La4N2O3 in C2/m, (010) surface, 5.5 Å film | SevenNet-0+D3(BJ) (machine-learned potential) | γ_surf 1.31 J m-2